Computed values

| compound | system | functional | remark | outward kinetic energy left to the H2O once it has escaped (estimated after a recoil of 1.017 eV) [eV] |
|---|---|---|---|---|
| amorphous HfO2 with 6.7 OH per nm², then modified (added HF: 6.7 per nm²) | recoil ejection of H2O from the surface, kick along the outward normal to the group H2O as a whole, which has no covalent bonds to the surface and whose H is outermost, 1.19 nm² cell at 0 K | r²SCAN molecular dynamics | not checked against measurements; may be off, as the trajectory didn't conserve energy well; a learned potential made the glass | 0.03 |